Computed values

BiHgScS4 in C2/m / r²SCAN / net magnetic moment 0.00 μB per atom
silver bismuth tetraiodide in Imma / r2SCAN+rVV10 (remark: the crystal is unstable) / energy to give off solid I 0.43 eV per I atom
LiBaTeF in P4/nmm / HSE / theoretical band gap 3.38 eV
CaRhF7 in Imma / r²SCAN / density 2.94 g/cm³ / cohesive energy 3.94 eV/atom